First-principles data

amorphous Ta85Al15 oxide | r²SCAN (remark: a learned potential made the glass) | static dielectric constant 15.875
amorphous Si₀.₉₄Zr₀.₀₆O₁.₂₆₃N₀.₄₉₁ | r²SCAN (remark: a learned potential made the glass) | static dielectric constant 5.574
amorphous Hf₀.₅₃La₀.₄₇O₀.₇₂₃N₀.₆₉₅ | r²SCAN (remark: a learned potential made the glass) | static dielectric constant 26.308
amorphous Ge₄₀Sb₂₀Se₄₀ | r²SCAN (remark: a learned potential made the glass) | static dielectric constant 24.454
amorphous 87ZnO-13Ga₂O₃ (mol%) | r²SCAN (remark: a learned potential made the glass) | static dielectric constant 11.613
amorphous 37Al₂O₃–34.2HfO₂–28.8SiO₂ (mol%) | r²SCAN (remark: a learned potential made the glass) | static dielectric constant 9.262
non-crystalline Al32.1Zr6.1Hf5.2O28.3N28.3 | r²SCAN (remark: a learned potential made the glass) | static dielectric constant 12.691
amorphous Ge₃₄In₁₀Te₅₆ | r²SCAN (remark: a learned potential made the glass) | static dielectric constant 25.813